Calculated properties

With PBEsol at r²SCAN's lattice, we obtain for the O–C complex (O_P–C_P) in InP (indium(III) phosphide) (Cs-symmetric defect, net charge 0) (remark: the structure may be metastable in r2SCAN) an average C–In bond length (3 bonds of the defect C, 64-site supercell, single k-point) of 2.212 Å and an average O–In bond length (3 bonds of the defect O, 64-site supercell, single k-point) of 2.212 Å.